Within optB88-vdW//r2SCAN+rVV10, the reaction [C6H6N]* + Hf(MeCp)2Me2 → Me* + [C6H6N]Hf(MeCp)2Me (Hf(MeCp)2Me2 = dimethylbis(methylcyclopentadienyl)hafnium) at a full inhibitor layer of aniline (bound by aniline → C6H6N* + ½ H2; 5.4 per nm²), less one molecule per cell, on clean Cu(111) surface (1.48 nm² cell) (remark: not checked against measurements; a surface atom is drawn up, over an unknown barrier) is found to have a reaction energy (from the separated reactants to the adsorbed products) of 0.62 eV and a reaction energy (from the separated reactants to the separated products) of 1.88 eV.

The initial uptake of tricarbonyl(trimethylenemethane)ruthenium with no inhibitor on Cu(100), with half a layer of Cl in fourfold hollows (c(2×2)) versus amorphous SiO2 with 4.1 OH per nm² (precursor at 10 Pa) was studied in transition-state theory on rev-vdW-DF2//r2SCAN+rVV10 (no better than guessing on published processes) (remark: this method missed its lab check on sticking probabilities; first steps on ideal surfaces, not a film's selectivity; one patch of a glass that a learned potential made; the limits are for a further step that takes 1 s or no time; the reference surface relaxed to a lower form; the slab has a lower form; this approach missed its lab check on selectivity; uptake on Cl-covered Cu may be too high), where its lower limit of log10 of the uptake rate on Cl-covered Cu over that on SiO2 (250 °C) equals -12.4, its lower limit of log10 of the uptake rate on Cl-covered Cu over that on SiO2 (350 °C) equals -10.1, its upper limit of log10 of the uptake rate on Cl-covered Cu over that on SiO2 (250 °C) equals -10.0 and its upper limit of log10 of the uptake rate on Cl-covered Cu over that on SiO2 (350 °C) equals -6.1.

The reaction Ge-H* + MoO2Cl2 → Ge-Cl* + MoHO2Cl on Ge(100)-(2×1), with one H on each dimer atom (1.28 nm² cell) was studied in HSE06-D3(BJ)//r2SCAN+rVV10 with a ωB97M-V cluster correction (remark: r2SCAN+rVV10 missed its lab check on barriers), where its transition-state energy (relative to the separated reactants) equals 0.30 eV.

Within transition-state theory on optB88-vdW//r2SCAN+rVV10, the reaction [C2H3O2]* + Hf(MeCp)2Me2 → Me* + [C2H3O2]Hf(MeCp)2Me* (Hf(MeCp)2Me2 = dimethylbis(methylcyclopentadienyl)hafnium) at a full inhibitor layer of acetic acid (bound by AcOH → C2H3O2* + ½ H2; 7.4 per nm²), less one molecule per cell, on bare W(110) (1.48 nm² cell, gas at 10 Pa) (remark: not checked against measurements; from a constrained structure, not a true saddle; its electronic state is in doubt; the final products' energy is unknown; with estimated vibrations) is found to have a log10 of the net rate per site in s⁻¹, ignoring competing reactions (150 °C) of -45.8, a log10 of the net rate per site in s⁻¹, ignoring competing reactions (250 °C) of -37.6 and a log10 of the net rate per site in s⁻¹, ignoring competing reactions (350 °C) of -32.1.

Within rev-vdW-DF2//r2SCAN+rVV10, the reaction O-H* + Hf(MeCp)2Me(OMe) → O-Hf(MeCp)2Me* + MeOH (Hf(MeCp)2Me(OMe) = methoxo(methyl)bis(methylcyclopentadienyl)hafnium) on TiN(111), with a full layer of O in the places of the next N, and H on one O in three (1.62 nm² cell) (remark: r2SCAN+rVV10 missed its lab check on barriers; the saddle may be that of another motion) is found to have an activation barrier (from the adsorbed state) of 1.95 eV and a transition-state energy (relative to the separated reactants) of 0.83 eV.

Tricarbonyl(2,3-dimethylbutadiene)ruthenium adsorbed on amorphous InGaZnO4 with 6.9 OH per nm² (1.16 nm² cell) was studied in optB88-vdW//r2SCAN+rVV10 (remark: not checked against measurements; one patch of a glass that a learned potential made; the slab has a lower form), where its molecular adsorption energy (negative if bound) equals -1.02 eV.

Within transition-state theory on r2SCAN+rVV10, the reaction N-H* + Ru(EtCp)2 → N-Ru(EtCp)* + EtCpH (Ru(EtCp)2 = bis(ethylcyclopentadienyl)ruthenium) at a full inhibitor layer of (dimethylamino)trimethylsilane (bound by SiMe3(NMe2) + H* → SiC3H9* + C2H7N; 2.5 per nm²), less one molecule per cell, on a-Si<sub>2</sub>N<sub>2</sub>O with mixed termination (1.7 NH<sub>2</sub> + 3.4 OH + 3.4 NH per nm²) (1.18 nm² cell, gas at 10 Pa) (remark: not checked against measurements; its edge-sharing tetrahedra may be unusually reactive; one patch of a glass that a learned potential made; the slab has a lower form; with estimated vibrations) is found to have a log10 of the net rate per site in s⁻¹, ignoring competing reactions (150 °C) of -25.8, a log10 of the net rate per site in s⁻¹, ignoring competing reactions (250 °C) of -21.1 and a log10 of the net rate per site in s⁻¹, ignoring competing reactions (350 °C) of -18.0.

The reaction Si-H* + HfCp(NMe2)3 → Si-Hf(C5H5)(NMe2)2* + HNMe2 (HfCp(NMe2)3 = (cyclopentadienyl)tris(dimethylamido)hafnium) on Si(100)-(2×1), with one NH2 and one H on each dimer, and every NH2 on the same side of the row (1.18 nm² cell) was studied in HSE06-D3(BJ)//r2SCAN+rVV10 (remark: not checked against measurements), where its reaction energy (from the separated reactants to the adsorbed products) equals -0.39 eV, its reaction energy (from the separated reactants to the separated products) equals -0.17 eV and its desorption energy of the gaseous product equals 0.22 eV.

The reaction O-H* + Ru(EtCp)2 → O-Ru(EtCp)* + EtCpH (Ru(EtCp)2 = bis(ethylcyclopentadienyl)ruthenium) at a full inhibitor layer of (dimethylamino)dimethyl(3,3,3-trifluoropropyl)silane (bound by SiMe2(C2H4CF3)(NMe2) + H* → SiC5H10F3* + C2H7N; 2.1 per nm²), less one molecule per cell, on a-SiO<sub>2</sub> with a surface OH coverage of 4.1 per nm² (1.45 nm² cell, gas at 10 Pa) was studied in transition-state theory on r2SCAN+rVV10 (remark: not checked against measurements; from a constrained structure, not a true saddle; one patch of a glass that a learned potential made; the slab has a lower form; with estimated vibrations), where its log10 of the net rate per site in s⁻¹, ignoring competing reactions (150 °C) equals -21.0, its log10 of the net rate per site in s⁻¹, ignoring competing reactions (250 °C) equals -17.6 and its log10 of the net rate per site in s⁻¹, ignoring competing reactions (350 °C) equals -15.3.

The reaction [C2H5O]* + MoO2Cl2 → Cl* + [C2H5O]MoO2Cl at a full inhibitor layer of ethanol (bound by EtOH + OH* → C2H5O* + H2O; 3.4 per nm²) on amorphous MoO<sub>3</sub> with an OH density of 4.1 nm⁻², as a model of native Mo oxide (1.46 nm² cell, gas at 10 Pa) was studied in transition-state theory on optB88-vdW//r2SCAN+rVV10 (remark: not checked against measurements; one patch of a glass that a learned potential made; with estimated vibrations), where its Arrhenius activation energy of desorption of the gaseous product (400 °C) equals 0.95 eV and its log10 of the rate constant of desorption of the gaseous product in s⁻¹ (400 °C) equals 12.2.

The reaction O-H* + Hf(NEtMe)4 → O-Hf(NEtMe)3* + HNEtMe (Hf(NEtMe)4 = tetrakis(ethylmethylamido)hafnium) on hydroxylated (0001) face of hexagonal wurtzite ZnO with OH in bridging positions at 5.6 groups per nm² (1.08 nm² cell) was studied in r2SCAN+rVV10 (remark: crowded by its periodic images; other bonds change too; the polar slab has an unscreened field), where its Bader charge of the reacting O atom at the transition state equals -1.31 e, its Bader charge of the reacting H atom at the transition state equals 0.57 e, its Bader charge of the reacting Hf atom at the transition state equals 2.58 e and its Bader charge of the reacting N atom at the transition state equals -1.22 e.

Within ωB97M-V//r2SCAN+rVV10, the reaction Ru(PhEt)(Et-chd·H)* + H2 → Ru(Et-chd·H)(H2)* + PhEt (with further changes of bonds) on a-HfO<sub>2</sub> surface terminated by OH (6.7 nm⁻²), with Ru(PhEt)(Et-chd) anchored through Ru to the O of a surface O-H group whose H has moved to the Et-chd ligand (1.19 nm² cell) (remark: not checked against measurements; one patch of a glass that a learned potential made; other bonds change too; the precursor's own reaction is doubtful) is found to have a reaction energy (from the separated reactants to the adsorbed products) of 0.02 eV, a reaction energy (from the separated reactants to the separated products) of 0.22 eV and a desorption energy of the gaseous product of 0.20 eV.

Within rev-vdW-DF2//r2SCAN+rVV10, the reaction N-H* + MoO2Cl2 → N-MoO2Cl* + HCl on θ-TaN(0001), with a full layer of NH in the places of the next N (0.89 nm² cell) (remark: r2SCAN+rVV10 missed its lab check on barriers; its electronic state is in doubt) is found to have a transition-state energy (relative to the separated reactants) of 0.28 eV.

The reaction Ru(dmbd)(CO)3 → Ru(dmbd)(CO)2* + CO* (Ru(dmbd)(CO)3 = tricarbonyl(2,3-dimethylbutadiene)ruthenium) on Ru(0001) at full monolayer H* coverage on fcc sites (1.01 nm² cell) was studied in rev-vdW-DF2//r2SCAN+rVV10 (remark: not checked against measurements), where its reaction energy (from the separated reactants to the adsorbed products) equals -0.13 eV.

Within transition-state theory on r2SCAN+rVV10, the reaction Ru(tmm)(CO)3 → Ru(tmm)(CO)2* + CO* (Ru(tmm)(CO)3 = tricarbonyl(trimethylenemethane)ruthenium) at a full inhibitor layer of trimethoxy(propyl)silane (bound by Si(nPr)(OMe)3 → SiC5H13O2* + CH2O* + ½ H2; 2.0 per nm²) on clean Mo(110) surface (1.54 nm² cell, gas at 10 Pa) (remark: not checked against measurements; from a constrained structure, not a true saddle; the inhibitors move aside, over an unknown barrier; the product can fall back, so it assumes a further step that takes 1 s; the top may be a constrained point on the way into the layer; with estimated vibrations) is found to have a log10 of the net rate per site in s⁻¹, ignoring competing reactions (150 °C) of -5.8 and a log10 of the net rate per site in s⁻¹, ignoring competing reactions (250 °C) of -5.2.

The reaction Hf(NMe2)4 → Hf(NMe2)3* + NMe2* (Hf(NMe2)4 = tetrakis(dimethylamido)hafnium) at a full inhibitor layer of butanethiol (bound by BuSH → C4H9S* + H*; 4.4 per nm²), less one molecule per cell, on bare NiSi(010) surface, indexed in Pnma with b as the shortest axis (1.13 nm² cell, gas at 10 Pa) was studied in transition-state theory on optB88-vdW//r2SCAN+rVV10 (remark: not checked against measurements; crowded by its periodic images; from a constrained structure, not a true saddle; the final products' energy is unknown; the reference layer relaxed to a lower form; the slab has a lower form; with estimated vibrations), where its log10 of the net rate per site in s⁻¹, ignoring competing reactions (150 °C) equals -41.5, its log10 of the net rate per site in s⁻¹, ignoring competing reactions (250 °C) equals -34.9 and its log10 of the net rate per site in s⁻¹, ignoring competing reactions (350 °C) equals -30.4.

Mo(C6H6)2 adsorbed on (0001) surface of wurtzite CoO bearing 5.7 bridging OH groups per square nanometre, representing cobalt native oxide (1.40 nm² cell, gas at 10 Pa) was studied in transition-state theory on r2SCAN+rVV10 (remark: not checked against measurements; a structure isn't fully relaxed), where its log10 of the equilibrium fractional coverage by the intact molecule, ignoring reactions (250 °C) equals -5.5.

The reaction Hf(NEtMe)4 → Hf(NEtMe)3* + NEtMe* (Hf(NEtMe)4 = tetrakis(ethylmethylamido)hafnium) on clean Co(0001) surface (1.47 nm² cell, gas at 10 Pa) was studied in transition-state theory on optB88-vdW//r2SCAN+rVV10 (remark: r2SCAN+rVV10 missed its lab check on sticking probabilities; from a constrained structure, not a true saddle; with estimated vibrations), where its log10 of the rate constant of the reaction from the adsorbed state in s⁻¹ (250 °C) equals 12.9.

The reaction MoO2Br* + H2 → MoHO2* + HBr on AlN(0001) surface (3/4 ML NH<sub>2</sub> + 1/4 ML NH<sub>3</sub> atop Al) bearing N-MoO<sub>2</sub>Br* formed from N-H* and MoO<sub>2</sub>Br<sub>2</sub> with release of HBr (1.00 nm² cell) was studied in HSE06-D3(BJ)//r2SCAN+rVV10 (remark: not checked against measurements; the adsorbed by-product has given its proton to another atom; the polar slab has an unscreened field; the precursor's own reaction is doubtful), where its reaction energy (from the separated reactants to the adsorbed products) equals 0.89 eV and its desorption energy of the gaseous product equals 0.56 eV.

Within transition-state theory on HSE06-D3(BJ)//r2SCAN+rVV10, the reaction N-H* + HfCl4 → N-HfCl3* + HCl at a full inhibitor layer of octylphosphonic acid (bound by OctPO3H2 + NH2* → PC8H18O3* + NH3; 4.3 per nm²), less one molecule per cell, on a-Si<sub>3</sub>N<sub>4</sub> surface bearing 4.3 NH<sub>2</sub> groups and 4.3 NH groups per nm² (1.16 nm² cell, gas at 10 Pa) (remark: not checked against measurements; its edge-sharing tetrahedra may be unusually reactive; one patch of a glass that a learned potential made; the reference layer relaxed to a lower form; the slab has a lower form; with estimated vibrations) is found to have a log10 of the net rate per site in s⁻¹, ignoring competing reactions (150 °C) of -12.2, a log10 of the net rate per site in s⁻¹, ignoring competing reactions (250 °C) of -10.2 and a log10 of the net rate per site in s⁻¹, ignoring competing reactions (350 °C) of -8.8.

Within transition-state theory on optB88-vdW//r2SCAN+rVV10, the reaction O-H* + SiMe2(NMe2)2 → O-SiMe2(NMe2)* + HNMe2 (SiMe2(NMe2)2 = bis(dimethylamino)dimethylsilane) on a-Al<sub>2</sub>O<sub>3</sub> with a surface OH coverage of 7.2 per nm² (1.11 nm² cell, gas at 10 Pa) (remark: not checked against measurements; one patch of a glass that a learned potential made; the slab has a lower form) is found to have a log10 of the rate constant of desorption of the gaseous product in s⁻¹ (250 °C) of 13.0.

Within r2SCAN+rVV10, the reaction [C6H5N]H* + Zr(NMe2)4 → [C6H5N]Zr(NMe2)3* + HNMe2 (Zr(NMe2)4 = tetrakis(dimethylamido)zirconium) at a full inhibitor layer of aniline (bound by aniline + OH* → C6H6N* + H2O; 2.3 per nm²), less one molecule per cell, on hydroxylated monoclinic ZrO2(-111), with 4.5 bridging OH per nm² (1.33 nm² cell) (remark: not checked against measurements) is found to have a transition-state energy (relative to the separated reactants) of -0.89 eV, an activation barrier (from the adsorbed state) of 1.25 eV, a reaction energy (from the separated reactants to the adsorbed products) of -2.07 eV and a reaction energy (from the separated reactants to the separated products) of -2.51 eV.

The reaction [C4H9S]* + MoO2Cl2 → Cl* + [C4H9S]MoO2Cl at a full inhibitor layer of butanethiol (bound by BuSH → C4H9S* + ½ H2; 7.0 per nm²) on clean Rh(111) surface (0.99 nm² cell, gas at 10 Pa) was studied in transition-state theory on optB88-vdW//r2SCAN+rVV10 (remark: not checked against measurements; a lower path may exist; an inhibitor lifts off the surface, over an unknown barrier; from a constrained structure, not a true saddle; includes a rearrangement of the surface; its electronic state is in doubt; r2SCAN+rVV10's magnetism here may be an artefact; with estimated vibrations), where its log10 of the rate constant of the reaction from the adsorbed state in s⁻¹ (400 °C) equals -25.6.

The reaction AlMe2(OiPr) → C5H12AlO* + H* (by C-H scission; AlMe2(OiPr) = isopropoxodimethylaluminium) on Ru(0001) surface covered by disordered RuO<sub>2</sub> with 3.8 OH/nm² (Ru native-oxide model) (1.57 nm² cell, gas at 10 Pa) was studied in transition-state theory on optB88-vdW//r2SCAN+rVV10 (remark: r2SCAN+rVV10 missed its lab check on sticking probabilities; a lower, reacted state exists; its electronic state is in doubt; one patch of a glass that a learned potential made; other bonds change too; the adsorbed molecule has a nearly broken bond; the reference surface relaxed to a lower form; with estimated vibrations), where its log10 of the rate constant of the reaction from the adsorbed state in s⁻¹ (250 °C) equals -6.5.

The reaction Ru(PhEt)(Et-chd) → Ru(PhEt)* + Et-chd (Ru(PhEt)(Et-chd) = (1-ethyl-1,4-cyclohexadiene)(ethylbenzene)ruthenium) on 4H-SiC(0001):H (one Si–H bond per topmost Si) (0.98 nm² cell) was studied in r2SCAN+rVV10 (remark: this method missed its lab check on barriers; a lower path may exist; a structure isn't fully relaxed; crowded by its periodic images; on the hexagonally stacked one of this polytype's two terraces; the saddle may be that of another motion), where its activation barrier (from the adsorbed state) equals 1.77 eV and its transition-state energy (relative to the separated reactants) equals 1.05 eV.

Within transition-state theory on ωB97M-V//r2SCAN+rVV10, B2H6 adsorbed on Si<sub>0.5</sub>Ge<sub>0.5</sub>(100)(2×1) at 1 ML H coverage (one H on each dimer atom) (1.22 nm² cell, gas at 10 Pa) (remark: not checked against measurements; one random arrangement of the alloy) is found to have a log10 of the equilibrium fractional coverage by the intact molecule, ignoring reactions (250 °C) of -8.1.

The reaction MoOF3* + H2 → MoHF3(OH)* on amorphous Ta2O5 with 4.7 OH per nm², carrying the product of O-H* + MoOF4 → O-MoOF3* + HF (1.27 nm² cell) was studied in r2SCAN+rVV10 (remark: one patch of a glass that a learned potential made; the precursor's own reaction is doubtful; the slab has a lower form), where its H-O distance at the transition state (a bond that the reaction forms) equals 1.24 Å, its Mo-H distance at the transition state (a bond that the reaction forms) equals 1.85 Å, its H-H distance at the transition state (a bond that the reaction breaks) equals 1.03 Å and its lower bound on the transition state's imaginary frequency equals 1657 cm-1.